First-principles data

amorphous InGaZnO4, Zn atom (bonded to 5 O; 3.13 Å from the defect) at an O vacancy holding one H (charge -1; as H on metal; the missing O was bonded to 1 In and 2 Zn; nearest metals Zn at 1.9 Å, In at 2.2 Å, Zn at 2.4 Å, Ga at 3.0 Å and Zn at 3.5 Å) / LAK on r2SCAN geometries (remark: such values missed their lab check; a learned potential made the glass; metals trap two of the electrons, and in HSE06 such forms are almost never as stable as charge +1) / quadrupole coupling C_Q of ⁶⁷Zn -28.0 MHz